Relaxed structures from a DFT study of Ge on Si's site at the Si core of the Frank partial of vacancy type in SiC (P63mc)

They can include metastable forms and reference structures, such as a clean host or a free molecule. Learned potentials proposed many of the starting structures, and made any amorphous part.

The defect in the dipole's cell (C360GeSi359), relaxed in r2SCAN:
720
Lattice="15.9459 -19.0004 0.0069 16.0182 19.0004 0.1043 0 0 12.3107" pbc="T T T"
Si 19.472 -8.436 0.049
C 21.251 -8.999 0.052
C 14.196 -6.487 0.05
C 19.479 -6.548 0.072
Si 15.982 -5.929 0.069
Si 21.234 -5.868 0.075
C 16.03 -4.059 0.106
C 21.249 -4.001 0.095
C 10.71 -3.706 0.068
Si 17.794 -3.438 0.111
Si 12.55 -3.335 0.104
C 8.99 2.863 0.12
Si 21.249 3.991 0.148
C 10.689 5.602 0.117
Si 7.117 5.744 0.067
C 16.011 5.929 0.124
C 21.276 5.852 0.107
Si 12.458 6.372 0.12
Si 17.771 6.571 0.116
C 7.126 7.651 0.065
C 12.468 8.251 0.097
C 17.769 8.463 0.091
Si 10.66 8.678 0.087
Si 15.992 9.077 0.091
C 10.662 10.56 0.065
C 17.874 -1.565 0.151
C 12.693 -1.51 0.188
Si 10.982 -0.87 0.237
Si 16.134 -0.935 0.162
Si 21.36 -0.914 0.152
C 16.128 0.93 0.195
Si 14.391 1.549 0.209
Si 19.541 1.551 0.224
C 14.296 3.409 0.164
C 19.494 3.422 0.157
Si 10.735 3.744 0.155
Si 16.034 4.056 0.154
C 11.045 0.918 0.295
C 21.277 0.916 0.306
Si 9.224 1.023 0.399
Si 6.355 0.232 1.222
C 4.492 -0.356 1.343
C 25.256 0.463 1.346
C 7.999 -3.315 1.406
C 2.628 -2.901 1.443
Si 4.457 -2.305 1.417
Si 0.788 0.325 1.423
C 16.782 -16.751 1.467
C 18.617 -14.2 1.519
C 13.233 -14.032 1.5
Si 15.032 -13.485 1.512
Si 20.406 -13.519 1.547
C 15.041 -11.567 1.542
C 9.73 -11.094 1.518
Si 13.286 -10.819 1.536
C 7.945 -8.383 1.501
Si 11.514 -8.144 1.538
C 6.165 -5.672 1.476
Si 7.97 -5.221 1.461
Si 24.229 -1.104 1.54
C 30.89 -0.305 1.534
Si 27.182 0.557 1.484
C 6.349 2.285 1.479
Si 2.664 2.878 1.468
C 20.4 -11.589 1.574
Si 18.607 -10.996 1.562
C 18.597 -9.097 1.581
C 13.265 -8.928 1.555
C 23.923 -8.752 1.601
Si 16.829 -8.456 1.577
Si 22.117 -8.309 1.596
C 16.843 -6.567 1.604
C 22.114 -6.441 1.611
C 11.52 -6.263 1.556
Si 18.609 -5.937 1.615
Si 13.339 -5.83 1.592
Si 23.861 -5.715 1.602
C 18.645 -4.064 1.643
C 13.398 -3.982 1.639
C 23.83 -3.895 1.602
Si 20.394 -3.406 1.643
Si 9.818 -3.01 1.61
Si 25.48 -2.987 1.599
C 29.14 -2.957 1.617
C 27.363 2.535 1.565
Si 29.188 3.034 1.575
Si 8.038 3.306 1.632
Si 23.877 3.803 1.577
C 8.029 5.216 1.618
C 23.932 5.65 1.588
Si 25.753 6.009 1.601
Si 9.777 6.094 1.647
Si 20.415 6.51 1.643
C 9.796 7.978 1.629
Si 7.981 8.371 1.606
C 15.124 8.421 1.635
C 20.418 8.392 1.621
Si 23.994 8.727 1.608
Si 13.33 8.938 1.632
Si 18.656 9.078 1.625
C 13.32 10.838 1.608
C 18.642 10.976 1.606
Si 11.511 11.293 1.603
Si 22.202 11.418 1.602
Si 16.858 11.632 1.604
C 11.497 13.208 1.59
C 16.842 13.555 1.582
Si 13.222 14.077 1.588
Si 18.639 14.174 1.575
Si 14.981 16.752 1.561
Si 15.183 -3.417 1.65
C 15.279 -1.553 1.699
C 20.491 -1.545 1.684
Si 13.552 -0.915 1.725
Si 18.732 -0.938 1.695
Si 16.96 1.562 1.733
C 11.681 3.32 1.706
C 16.897 3.438 1.697
C 22.093 3.36 1.691
Si 13.412 3.988 1.698
Si 18.643 4.056 1.692
C 13.373 5.839 1.664
C 18.642 5.932 1.659
Si 15.126 6.535 1.659
C 9.951 -1.179 1.805
C 13.57 0.926 1.758
C 18.698 0.927 1.753
Si 11.83 1.506 1.809
Si 22.168 1.515 1.884
C 8.765 -0.068 2.046
C 7.282 -0.558 2.61
Si 24.477 1.278 2.833
Si 7.181 -2.508 2.899
Si 3.566 0.306 2.916
C 14.039 -16.689 3.003
Si 15.872 -16.096 3.012
C 15.913 -14.171 3.046
Si 12.381 -13.293 3.044
Si 8.847 -7.846 3.04
C 8.833 -5.947 3.018
Si 5.313 -4.946 3.006
C 5.346 -3.002 2.966
C 1.718 -0.324 2.952
C 28.058 -0.267 3.036
C 3.586 2.238 2.998
Si 5.404 2.908 3.026
Si 17.712 -13.555 3.062
C 17.716 -11.637 3.093
C 12.383 -11.38 3.07
Si 15.942 -10.968 3.087
Si 21.264 -10.887 3.122
Si 10.637 -10.565 3.06
C 15.935 -9.073 3.109
C 21.251 -8.999 3.13
C 10.6 -8.674 3.07
Si 14.178 -8.364 3.101
Si 19.472 -8.436 3.127
Si 24.798 -8.044 3.141
C 14.196 -6.487 3.128
C 24.799 -6.173 3.139
Si 15.981 -5.929 3.147
Si 10.661 -5.569 3.095
Si 26.521 -5.273 3.134
C 10.71 -3.706 3.145
Si 22.984 -3.318 3.139
C 26.491 -3.343 3.127
Si 28.16 -2.34 3.112
C 23.154 -1.421 3.111
Si 29.959 0.357 3.071
C 24.697 3.096 3.095
Si 26.542 3.333 3.113
C 5.382 4.87 3.079
C 26.6 5.253 3.136
Si 7.117 5.744 3.144
Si 23.074 6.332 3.139
C 7.126 7.651 3.143
C 23.077 8.207 3.145
C 10.663 10.559 3.143
C 21.304 10.849 3.143
C 15.976 10.979 3.147
Si 14.176 11.547 3.144
Si 19.539 11.587 3.141
C 14.151 13.485 3.127
C 19.529 13.508 3.119
Si 15.931 14.186 3.119
C 15.911 16.116 3.1
Si 17.731 16.751 3.085
C 19.479 -6.548 3.15
Si 21.233 -5.868 3.153
C 16.03 -4.059 3.183
C 21.248 -4.001 3.175
Si 17.794 -3.438 3.189
Si 12.55 -3.335 3.182
C 17.874 -1.565 3.229
Si 16.134 -0.935 3.24
Si 21.358 -0.914 3.23
C 8.99 2.863 3.197
C 14.296 3.409 3.241
C 19.494 3.422 3.235
Si 10.735 3.744 3.233
Si 21.249 3.991 3.225
Si 16.034 4.056 3.232
C 10.689 5.602 3.195
C 16.011 5.929 3.202
C 21.276 5.852 3.184
Si 12.458 6.372 3.198
Si 17.771 6.571 3.194
C 12.468 8.25 3.175
C 17.769 8.463 3.169
Si 10.659 8.678 3.165
Si 21.321 8.958 3.156
Si 15.992 9.076 3.169
C 12.693 -1.51 3.266
Si 10.982 -0.87 3.314
C 16.127 0.93 3.273
Si 14.391 1.549 3.287
Si 19.541 1.551 3.302
C 11.045 0.918 3.373
C 21.277 0.916 3.384
Si 9.224 1.023 3.476
Si 6.355 0.232 4.3
C 4.492 -0.356 4.421
C 25.257 0.461 4.423
C 16.781 -16.753 4.545
Si 7.97 -5.221 4.539
C 7.999 -3.315 4.483
C 2.631 -2.901 4.521
Si 4.458 -2.305 4.495
Si 0.788 0.324 4.501
Si 2.663 2.878 4.546
C 18.616 -14.2 4.597
C 13.232 -14.035 4.577
Si 15.031 -13.487 4.59
Si 20.405 -13.519 4.625
C 15.041 -11.568 4.62
C 9.73 -11.094 4.595
Si 18.607 -10.997 4.639
Si 13.285 -10.82 4.613
C 13.265 -8.928 4.632
C 7.945 -8.383 4.578
Si 11.514 -8.144 4.616
C 11.52 -6.263 4.634
C 6.165 -5.672 4.553
Si 24.228 -1.105 4.616
C 30.891 -0.306 4.613
Si 27.184 0.533 4.555
C 6.349 2.285 4.556
C 27.364 2.524 4.639
Si 14.972 16.754 4.632
C 20.4 -11.589 4.652
C 18.597 -9.097 4.659
C 23.924 -8.75 4.679
Si 16.829 -8.456 4.655
Si 22.117 -8.308 4.674
C 16.843 -6.567 4.682
C 22.117 -6.439 4.688
Si 18.609 -5.937 4.692
Si 13.339 -5.83 4.669
Si 23.864 -5.713 4.678
C 18.644 -4.064 4.722
C 13.398 -3.982 4.717
C 23.841 -3.893 4.676
Si 15.182 -3.417 4.728
Si 20.394 -3.405 4.721
Si 9.818 -3.01 4.687
Si 25.495 -2.979 4.67
C 29.11 -2.936 4.651
Si 29.186 3.028 4.651
Si 8.038 3.306 4.71
Si 23.877 3.803 4.655
C 8.029 5.216 4.696
C 23.932 5.65 4.666
C 13.373 5.839 4.741
C 18.642 5.931 4.736
Si 25.753 6.008 4.679
Si 9.777 6.094 4.725
Si 15.126 6.535 4.737
Si 20.415 6.51 4.721
C 9.796 7.978 4.706
Si 7.981 8.371 4.684
C 15.124 8.421 4.712
C 20.418 8.392 4.699
Si 23.994 8.727 4.686
Si 13.329 8.938 4.709
Si 18.656 9.077 4.703
C 13.319 10.837 4.686
C 18.643 10.976 4.684
Si 11.511 11.294 4.68
Si 22.202 11.418 4.679
Si 16.859 11.632 4.682
C 11.496 13.21 4.667
C 16.843 13.554 4.661
Si 13.218 14.083 4.66
Si 18.64 14.174 4.653
C 15.279 -1.553 4.777
C 20.491 -1.544 4.762
Si 13.552 -0.915 4.803
Si 18.732 -0.937 4.773
C 13.57 0.926 4.835
C 18.698 0.927 4.831
Si 16.96 1.562 4.811
C 11.681 3.32 4.784
C 16.897 3.438 4.774
C 22.093 3.36 4.768
Si 13.412 3.988 4.775
Si 18.642 4.056 4.769
C 9.951 -1.179 4.882
Si 11.83 1.506 4.887
Si 22.168 1.515 4.961
C 8.765 -0.068 5.124
C 7.283 -0.558 5.688
Si 24.478 1.277 5.909
C 5.347 -3.002 6.044
Si 7.181 -2.508 5.977
C 1.717 -0.324 6.03
Si 3.565 0.306 5.993
C 14.039 -16.691 6.081
Si 15.872 -16.097 6.09
C 15.912 -14.172 6.124
Si 17.712 -13.556 6.139
Si 12.381 -13.294 6.121
C 12.383 -11.381 6.148
Si 10.637 -10.565 6.137
C 10.6 -8.674 6.148
Si 8.847 -7.846 6.117
C 8.833 -5.947 6.096
Si 5.314 -4.946 6.084
C 28.057 -0.269 6.116
Si 29.959 0.356 6.149
C 3.585 2.237 6.076
Si 5.404 2.908 6.104
C 17.716 -11.637 6.171
Si 15.942 -10.968 6.164
Si 21.264 -10.887 6.199
C 15.935 -9.073 6.186
C 21.251 -8.998 6.207
Si 14.178 -8.364 6.178
Si 19.472 -8.435 6.204
Si 24.798 -8.044 6.218
C 14.195 -6.487 6.206
C 19.48 -6.547 6.228
C 24.799 -6.172 6.216
Si 15.981 -5.929 6.224
Si 21.235 -5.867 6.23
Si 10.661 -5.569 6.173
Si 26.521 -5.271 6.212
C 10.71 -3.706 6.223
Si 22.989 -3.318 6.214
C 26.491 -3.341 6.206
Si 28.157 -2.336 6.177
C 23.155 -1.421 6.188
C 24.698 3.095 6.172
Si 26.543 3.328 6.188
C 5.382 4.87 6.157
C 26.6 5.251 6.212
Si 7.117 5.744 6.222
Si 23.074 6.333 6.216
C 7.126 7.652 6.22
C 23.077 8.207 6.223
C 17.769 8.463 6.246
Si 10.659 8.678 6.242
Si 21.321 8.958 6.233
Si 15.992 9.076 6.247
C 10.663 10.56 6.221
C 21.305 10.849 6.221
C 15.975 10.979 6.224
Si 14.175 11.549 6.22
Si 19.539 11.587 6.219
C 14.149 13.49 6.2
C 19.53 13.507 6.196
Si 15.93 14.186 6.195
C 15.904 16.116 6.172
Si 17.729 16.75 6.161
C 16.03 -4.059 6.261
C 21.251 -4.001 6.251
Si 17.793 -3.438 6.266
Si 12.549 -3.335 6.26
C 17.874 -1.565 6.307
C 12.693 -1.51 6.343
Si 16.134 -0.935 6.318
Si 21.359 -0.914 6.307
C 8.99 2.863 6.275
C 14.296 3.409 6.319
C 19.494 3.422 6.313
Si 10.735 3.744 6.31
Si 21.249 3.991 6.303
Si 16.034 4.056 6.31
C 10.689 5.602 6.272
C 16.011 5.929 6.28
C 21.276 5.852 6.262
Si 12.458 6.372 6.275
Si 17.771 6.571 6.271
C 12.468 8.25 6.253
Si 10.982 -0.87 6.392
C 16.127 0.93 6.35
Si 14.391 1.55 6.364
Si 19.541 1.551 6.38
C 11.045 0.918 6.451
C 21.278 0.916 6.461
Si 9.224 1.023 6.554
Si 6.355 0.232 7.378
C 4.492 -0.356 7.499
C 25.257 0.461 7.5
C 16.781 -16.753 7.623
C 6.165 -5.672 7.631
Si 7.97 -5.221 7.617
C 7.999 -3.315 7.561
C 2.63 -2.901 7.597
Si 4.458 -2.305 7.571
Si 0.788 0.324 7.578
Si 27.184 0.533 7.632
C 6.349 2.285 7.634
Si 2.663 2.878 7.623
C 18.616 -14.2 7.674
C 13.232 -14.035 7.655
Si 15.031 -13.487 7.667
Si 20.405 -13.519 7.703
C 15.041 -11.568 7.697
C 20.4 -11.589 7.729
C 9.73 -11.094 7.672
Si 18.607 -10.997 7.717
Si 13.285 -10.82 7.691
C 18.597 -9.097 7.736
C 13.265 -8.928 7.71
Si 16.829 -8.456 7.732
C 7.945 -8.383 7.656
Si 11.514 -8.144 7.693
C 11.52 -6.263 7.712
Si 13.339 -5.83 7.747
Si 25.495 -2.979 7.748
C 29.11 -2.936 7.714
Si 24.228 -1.105 7.694
C 30.891 -0.306 7.69
C 27.364 2.524 7.716
Si 29.186 3.028 7.729
Si 23.877 3.803 7.732
C 23.932 5.65 7.743
C 11.496 13.21 7.744
C 16.843 13.554 7.737
Si 13.218 14.083 7.734
Si 18.64 14.174 7.73
Si 14.972 16.754 7.707
C 23.924 -8.75 7.756
Si 22.117 -8.308 7.751
C 16.843 -6.567 7.759
C 22.117 -6.439 7.766
Si 18.609 -5.937 7.769
Si 23.864 -5.713 7.756
C 18.644 -4.064 7.798
C 13.398 -3.982 7.794
C 23.842 -3.893 7.753
Si 15.182 -3.417 7.806
Si 20.393 -3.405 7.797
Si 9.818 -3.01 7.765
C 20.491 -1.544 7.839
Si 8.038 3.306 7.788
C 22.093 3.361 7.846
Si 18.643 4.056 7.847
C 8.029 5.216 7.774
C 13.373 5.839 7.819
C 18.642 5.931 7.814
Si 25.753 6.009 7.755
Si 9.777 6.094 7.802
Si 15.126 6.535 7.814
Si 20.415 6.51 7.799
C 9.796 7.978 7.784
Si 7.981 8.371 7.761
C 15.124 8.421 7.79
C 20.418 8.392 7.777
Si 23.994 8.727 7.763
Si 13.329 8.938 7.787
Si 18.656 9.077 7.781
C 13.319 10.837 7.762
C 18.643 10.976 7.761
Si 11.511 11.295 7.757
Si 22.202 11.418 7.757
Si 16.859 11.632 7.759
C 15.279 -1.553 7.854
Si 13.552 -0.915 7.88
Si 18.732 -0.937 7.85
C 13.57 0.926 7.913
C 18.698 0.927 7.908
Si 16.96 1.562 7.889
C 11.681 3.32 7.862
C 16.897 3.438 7.852
Si 13.412 3.988 7.853
C 9.951 -1.179 7.96
Si 11.83 1.506 7.964
Si 22.168 1.515 8.039
C 8.765 -0.068 8.202
C 7.282 -0.558 8.766
Si 24.478 1.278 8.985
C 5.346 -3.002 9.122
Si 7.181 -2.508 9.055
C 1.718 -0.324 9.107
Si 3.566 0.306 9.071
C 14.039 -16.689 9.158
Si 15.873 -16.096 9.167
C 15.913 -14.171 9.201
Si 17.712 -13.555 9.217
Si 12.381 -13.293 9.198
C 17.716 -11.637 9.248
C 12.383 -11.38 9.225
Si 15.942 -10.968 9.242
Si 10.637 -10.565 9.215
C 10.6 -8.674 9.226
Si 8.847 -7.846 9.195
C 8.833 -5.947 9.174
Si 5.313 -4.946 9.162
Si 28.16 -2.34 9.243
C 28.058 -0.267 9.195
Si 29.959 0.357 9.226
C 3.586 2.238 9.153
Si 5.404 2.908 9.181
C 24.698 3.097 9.249
C 5.382 4.87 9.235
C 15.911 16.116 9.245
Si 17.731 16.751 9.236
Si 21.264 -10.887 9.277
C 15.935 -9.073 9.264
C 21.251 -8.999 9.284
Si 14.178 -8.364 9.256
Si 19.472 -8.436 9.282
Si 24.798 -8.044 9.296
C 14.196 -6.487 9.283
C 19.479 -6.548 9.305
C 24.799 -6.173 9.294
Si 15.981 -5.929 9.302
Si 21.233 -5.867 9.307
Si 10.661 -5.569 9.25
Si 26.521 -5.273 9.29
C 16.03 -4.059 9.339
C 21.248 -4.001 9.326
C 10.71 -3.706 9.301
Si 17.794 -3.438 9.344
Si 12.549 -3.335 9.337
Si 22.984 -3.318 9.289
C 26.491 -3.342 9.285
C 23.154 -1.421 9.265
Si 26.542 3.334 9.263
C 26.6 5.254 9.289
C 10.689 5.602 9.35
Si 7.117 5.744 9.299
C 21.276 5.852 9.34
Si 23.074 6.333 9.294
Si 17.771 6.571 9.349
C 7.126 7.651 9.297
C 23.077 8.207 9.301
C 12.468 8.25 9.33
C 17.769 8.463 9.324
Si 10.659 8.678 9.32
Si 21.321 8.958 9.311
Si 15.992 9.076 9.324
C 10.663 10.559 9.298
C 21.304 10.849 9.298
C 15.976 10.979 9.302
Si 14.176 11.547 9.296
Si 19.539 11.587 9.296
C 14.151 13.486 9.273
C 19.529 13.508 9.274
Si 15.931 14.186 9.271
C 17.874 -1.565 9.384
C 12.693 -1.51 9.421
Si 16.134 -0.935 9.395
Si 21.359 -0.914 9.384
C 16.128 0.93 9.428
Si 14.391 1.549 9.442
C 8.989 2.863 9.353
C 14.296 3.409 9.397
C 19.494 3.422 9.39
Si 10.735 3.744 9.388
Si 21.249 3.991 9.38
Si 16.034 4.056 9.387
C 16.011 5.929 9.357
Si 12.458 6.372 9.353
Si 10.982 -0.87 9.47
C 11.045 0.918 9.528
C 21.278 0.916 9.539
Si 19.541 1.551 9.457
Si 9.224 1.023 9.632
Si 6.355 0.232 10.455
C 7.999 -3.315 10.639
Si 4.457 -2.305 10.649
C 4.492 -0.356 10.576
C 25.257 0.465 10.577
C 16.782 -16.751 10.7
C 13.233 -14.032 10.732
Si 15.032 -13.484 10.745
C 7.945 -8.383 10.734
C 6.165 -5.672 10.709
Si 7.97 -5.221 10.694
C 29.14 -2.956 10.748
C 2.628 -2.901 10.675
Si 0.788 0.325 10.656
Si 27.183 0.557 10.702
C 6.349 2.285 10.712
Si 2.664 2.878 10.701
C 18.617 -14.2 10.752
Si 20.406 -13.519 10.78
C 15.041 -11.567 10.775
C 20.4 -11.589 10.807
C 9.73 -11.094 10.75
Si 18.607 -10.996 10.794
Si 13.286 -10.819 10.768
C 18.597 -9.097 10.814
C 13.265 -8.928 10.787
C 23.923 -8.752 10.833
Si 16.829 -8.456 10.81
Si 22.117 -8.309 10.829
Si 11.514 -8.144 10.771
C 16.843 -6.567 10.837
C 22.114 -6.441 10.843
C 11.52 -6.263 10.789
Si 18.609 -5.937 10.847
Si 13.339 -5.83 10.825
Si 23.861 -5.715 10.833
C 23.83 -3.895 10.827
Si 9.818 -3.01 10.843
Si 25.48 -2.987 10.819
Si 24.229 -1.103 10.771
C 30.891 -0.305 10.768
C 27.363 2.536 10.79
Si 29.188 3.034 10.805
Si 23.877 3.803 10.81
C 23.933 5.65 10.821
Si 25.753 6.009 10.833
Si 7.981 8.371 10.838
Si 23.994 8.727 10.841
C 13.32 10.838 10.84
C 18.642 10.976 10.839
Si 11.511 11.294 10.834
Si 22.202 11.418 10.835
Si 16.858 11.632 10.836
C 11.497 13.209 10.821
C 16.842 13.555 10.815
Si 13.222 14.078 10.806
Si 18.639 14.174 10.808
Si 14.981 16.753 10.778
C 18.645 -4.064 10.876
C 13.398 -3.982 10.872
Si 15.183 -3.417 10.883
Si 20.394 -3.406 10.875
C 15.279 -1.553 10.932
C 20.492 -1.545 10.917
Si 18.733 -0.938 10.928
Si 8.038 3.306 10.865
C 11.681 3.32 10.939
C 16.897 3.438 10.93
C 22.093 3.361 10.924
Si 13.412 3.988 10.931
Si 18.643 4.056 10.925
C 8.029 5.216 10.851
C 13.373 5.839 10.897
C 18.642 5.932 10.892
Si 9.777 6.094 10.88
Si 15.126 6.535 10.892
Si 20.415 6.51 10.876
C 9.796 7.978 10.862
C 15.124 8.421 10.868
C 20.418 8.392 10.854
Si 13.33 8.938 10.864
Si 18.656 9.078 10.858
C 9.951 -1.179 11.038
Si 13.552 -0.915 10.958
C 13.57 0.926 10.991
C 18.698 0.927 10.986
Si 11.83 1.506 11.042
Si 16.961 1.562 10.966
Si 22.168 1.515 11.118
C 8.765 -0.068 11.279
C 7.282 -0.558 11.843
Si 7.181 -2.508 12.132
Si 3.566 0.306 12.149
Si 24.478 1.278 12.065
C 14.045 -16.679 12.236
Si 15.875 -16.091 12.245
Si 5.313 -4.946 12.24
C 5.346 -3.002 12.199
C 1.718 -0.324 12.185
C 3.586 2.238 12.231
C 15.914 -14.168 12.279
Si 17.713 -13.554 12.294
Si 12.382 -13.292 12.276
C 17.717 -11.636 12.326
C 12.383 -11.38 12.303
Si 15.942 -10.967 12.32
Si 10.637 -10.565 12.293
C 15.935 -9.073 12.342
C 10.6 -8.674 12.303
Si 14.178 -8.364 12.334
Si 8.847 -7.846 12.273
C 8.833 -5.947 12.251
Si 10.661 -5.569 12.328
Ge 28.147 -2.307 12.334
C 23.156 -1.421 12.343
C 28.063 -0.182 12.268
Si 29.966 0.375 12.303
Si 5.404 2.908 12.259
C 24.698 3.097 12.327
Si 26.542 3.334 12.343
C 5.382 4.87 12.312
C 15.903 16.117 12.328
Si 17.728 16.751 12.316
Si 21.264 -10.887 12.354
Si 24.796 -8.047 12.374
C 24.794 -6.178 12.372
Si 26.514 -5.285 12.368
C 26.432 -3.376 12.362
Si 22.986 -3.319 12.369
C 26.601 5.254 12.368
Si 23.074 6.333 12.372
C 23.077 8.207 12.378
Si 21.321 8.958 12.389
C 21.304 10.849 12.376
C 15.975 10.98 12.38
Si 14.175 11.549 12.375
Si 19.538 11.587 12.374
C 14.148 13.492 12.355
C 19.529 13.508 12.352
Si 15.929 14.187 12.35
